Computed values

With HSE06 hybrid DFT, we obtain for V_N near the Al$_{0.5}$Ga$_{0.5}$N/GaN(0001) interface, with the Al$_{0.5}$Ga$_{0.5}$N pseudomorphic (1.6 Å into the GaN from interface 1, the Ga face, (0001), of GaN against Al0.5Ga0.5N, at a site bonded to 4 Ga) (remark: one site in one model; this method missed its lab check) an ε(+1/0) − E$_{VBM}$, Al$_{0.5}$Ga$_{0.5}$N of 3.49 eV, a (+1/0) charge transition level below the CBM of Al$_{0.5}$Ga$_{0.5}$N of 0.66 eV, an ε(0/-1) − E$_{VBM}$, GaN of 3.17 eV, a (0/-1) charge transition level below the CBM of GaN of 0.04 eV, an ε(0/-1) − E$_{VBM}$, Al$_{0.5}$Ga$_{0.5}$N of 3.56 eV and a (0/-1) charge transition level below the CBM of Al$_{0.5}$Ga$_{0.5}$N of 0.59 eV.